Simulation summary

At the HSE06 level, orthorhombic GeS shows a calculated energy gap of 1.7 eV. When GeS (Pnma) is measured, the band gap is 1.8 eV (orthorhombic).